First-principles data

Task: estimate the r²SCAN + T-matrix and Boltzmann transport result for a substitutional nitrogen impurity at the oxygen site in rhombohedral indium gallium zinc oxide (R3m) (1 × 10²⁰ cm⁻³ defects of charge -1 on oxygen sites surrounded by 3 Ga and 1 Zn, ordered structural model, at 300 K within the RTA, phonon scattering by carriers ignored) (remark: this method missed its lab check on dopants that give free carriers; the defect's scattering is probably a little low; the real, disordered material conducts heat much less well).
Answer: phonon frequency at 50% cumulative lattice thermal conductivity 1.7 THz and MFP below which phonons contribute 50% of the lattice thermal conductivity 180 nm

Q: What does r²SCAN+rVV10 give for a surface Ru atom (bonded to H, 6 Al and 4 Ru, and to 2 Si of the adsorbate; 0.2 Å above the adsorbate-free surface's top heavy atom) beside reacted trisilylamine (split into H4NSi3 (on Al and Ru) and 5 × H (on Ru)) on bare RuAl(110) (coverage 1.00 per nm²) (remark: other products may be lower)?
A: The bond distance R(Ru–H) is 1.78 Å, the shortest Ru–Al bond is 2.55 Å, the largest bond length d(Ru–Al) is 2.75 Å, the shortest Ru–Ru bond length is 2.95 Å, the longest Ru–Ru bond is 3.18 Å and the shortest Ru–Si bond length to the adsorbate is 2.43 Å.

Task: estimate the binary-encounter-Bethe (BEB) theory on Hartree-Fock orbitals with an ωB97M-V threshold result for gaseous TiCl3(OH) (name: trichloro(hydroxo)titanium) (remark: not checked against measurements; Hartree-Fock's electronic state may differ from DFT's).
Answer: total electron-impact ionization cross section Q_ion(100 eV) 13.0 Å², total electron-impact ionization cross section Q_ion(200 eV) 10.5 Å², total electron-impact ionization cross section Q_ion(500 eV) 6.20 Å² and total electron-impact ionization cross section Q_ion(1000 eV) 3.78 Å²

Q: What does r²SCAN+rVV10 + SOC give for B substituting for Se in free-standing monolayer 2H-MoSe2 (remark: such values missed their lab check)?
A: The charge-state transition level (+/0) referenced to the VBM is -0.28 eV, the charge-state transition level (+/0) under the CBM is 1.74 eV, the position of the +1/0 defect transition level relative to E_vac is -5.76 eV, the charge-state transition level (0/-) referenced to the VBM is 0.55 eV, the charge-state transition level (0/-) under the CBM is 0.92 eV and the position of the 0/-1 defect transition level relative to E_vac is -4.93 eV.

Task: estimate the ωB97M-V//ωB97X-D3(BJ) result for the electron-induced heterolytic cleavage SnH2(AsH3) → SnH(AsH3)⁺ + H⁻ in the gas phase (remark: not checked against measurements).
Answer: thermochemical threshold E_th(0 K) 8.33 eV

Task: estimate the a collision-limit estimate on PBE0-D3(BJ) with Lindemann falloff result for the gas-phase reaction CF2O → CFO + F (remark: not checked against measurements).
Answer: upper-limit log10 k (k in s⁻¹) at 300 °C with 100 Pa of N2 as bath gas -32.9

Task: estimate the ωB97M-V//ωB97X-D3(BJ) result for gaseous YCl3(NCMe) (name: (acetonitrile)trichloroyttrium) (remark: not checked against measurements).
Answer: vertical ionization energy 10.62 eV, adiabatic IP 9.61 eV, vertical electron affinity 0.20 eV, EA_adiab 1.31 eV and VDE (anion) 2.86 eV

Q: What does r²SCAN (VASP) give for S on P's site at the coherent twin boundary on (111) in cubic gallium phosphide (F-43m) (rotational twin, charge state +1)?
A: The Bader charge on S at the site closest to the fault plane is -0.9 e, the d_min(S–Ga) at the site closest to the fault plane is 2.457 Å, the off-site shift Δr(S) at the site closest to the fault is 0.00 Å, the net atomic charge of S from Bader analysis, far from the fault is -0.9 e, the minimum S–Ga distance far from the fault plane is 2.457 Å and the off-center displacement of S far from the fault is 0.00 Å.

Q: What does LAK on r²SCAN geometries give for Si (Fd-3m) doped with 1.85 at.% substitutional Ge (9.2×10²⁰ cm⁻³) (neutral dopants on a regular lattice, r2SCAN cell of the dopant-free crystal, SOC off) (remark: not checked against measurements)?
A: The conduction electron group velocity as a fraction of the undoped band's at the filling level for one electron per dopant atom, corrected for folding by the dopant superlattice is 1, the unfolded conduction-band spectral weight at the Fermi level expected for one electron per dopant is 100 %, the Ge-projected weight of the conduction band at the E_F expected for one electron per dopant is 2.0 % and the contribution of the replaced host atom to the conduction band before doping, at the Fermi level for one electron per dopant is 1.9 %.

Task: estimate the DFT-r2SCAN result for Fe on Sc's site at the coherent twin boundary on (111) in cubic scandium trialuminide (Pm-3m) (remark: not checked against measurements; the reference site may not be converged).
Answer: E_seg at the site nearest the fault plane, negative for binding 0.053 eV, minimum segregation energy among sites near the fault, negative if attractive -0.154 eV and Δγ per 1% of sites (dilute random solution estimate) -0.6 mJ/m²

Q: What does r²SCAN on r²SCAN+rVV10 geometries give for the reaction Hf-O + CH3OH → Hf-OCH3 + H-O of one molecule with one Hf-O bond in glassy HfO2 (at one representative 2.12 Å Hf–O bond, attacked Hf coordinated by 6 O, leaving O by 4 Hf at 89°, 102° and 137° to that bond) (remark: the same calculation in r2SCAN+rVV10 missed its lab check on reaction energies; a learned potential made the glass; other bonds change too; the search is unsure in glasses with a metal; the molecule falls apart with no barrier)?
A: The reaction energy relative to the gas-phase molecule and the pristine glass (negative = exothermic) is 3.95 eV.

Task: estimate the PBEsol on r²SCAN geometries result for one impact of a neutral 56 eV Ar atom on (0001) face of graphite (incident along the normal, on a line that passes 0.70 Å from C at the top and 0.72 Å from C at the top, slab at 0 K, at the moment of the greatest force on the projectile) (remark: not checked against measurements; one trajectory, not a mean).
Answer: potential energy with respect to the substrate at rest and the projectile at infinite separation 23.29 eV

Task: estimate the DFT-r2SCAN result for C solute at a Σ7 (111) twist boundary in fcc Cu (1.16 nm² per solute atom) (remark: not checked against measurements).
Answer: free-surface segregation energy of an interstitial solute in bulk copper (Cu), solute at its post-cleavage position without relocation (negative if favourable) 0.15 eV

Q: What does B3LYP-D4/C-PCM with no outer waters give for [Co(OH)4(H2O)2]− in water (geometry: octahedral, multiplicity: 1)?
A: The O–H bond length of the H with the most positive partial charge is 0.973 Å, the ZPE correction is 269.7 kJ/mol and the coordination number of the Co center is 6.

Q: What does r²SCAN+rVV10//rev-vdW-DF2 give for CH3NCH2 adsorbed on Co/Si-terminated CoSi(100) (remark: the same calculation in rev-vdW-DF2 missed its lab check on binding energies; the slab's lower magnetic state isn't used)?
A: The harmonic ΔG_ads at 200 °C, 10 Pa is -0.72 eV, the harmonic ΔG_ads at 300 °C, 10 Pa is -0.44 eV and the harmonic ΔG_ads at 400 °C, 10 Pa is -0.16 eV.

Task: estimate the RPBE ΔSCF on r²SCAN+rVV10 geometries result for an N atom (bonded to N) of intact adsorbed N2 on (2×2)-O/Ru(0001) (0.25 ML, hcp hollow) (adsorbed at an areal density of 0.99/nm²).
Answer: N 1s binding energy (referenced to the Fermi level, calibrated to one measured line) 398.67 eV